Simulation summary

## T-phase (P42/nmc) Hf0.5Zr0.5O2 (101) film with 5 layers of metal ions and vacuum on both sides, indices defined for lattice constants 3.6, 3.6, 5.2 Å, hafnium and zirconium occupying alternate planes, double-sided adsorption with 1 H2O per side in a 45 Å² cell
r²SCAN+rVV10 results
remark: not checked against measurements
formation energy relative to monoclinic P21/c bulk and gas-phase H2O at 0 K: 338.1 meV per cation
relative energy of the parent bulk polymorph, referenced to bulk monoclinic P21/c: 94.9 meV per cation

## T-phase (P42/nmc) HfO2 (101) film with 5 layers of metal ions and vacuum on both sides, indexing cell 3.6 Å × 3.6 Å × 5.2 Å, H2O uptake of 6 per 45 Å² per side
one-shot HSE06 on r²SCAN+rVV10 orbitals and geometries results
remark: not checked against measurements
formation energy relative to monoclinic P21/c bulk and gas-phase H2O at 0 K: -9.7 meV per cation
relative energy of the parent bulk polymorph, referenced to bulk monoclinic P21/c: 155.5 meV per cation

## freestanding (-101)-oriented monoclinic ZrO2 (P21/c) thin film with a thickness of 8 cation layers, each surface carrying 1 added H2O per 35 Å²
LDA on r²SCAN+rVV10 geometries results
remark: not checked against measurements
formation energy relative to monoclinic P21/c bulk and gas-phase H2O at 0 K: 206.5 meV per cation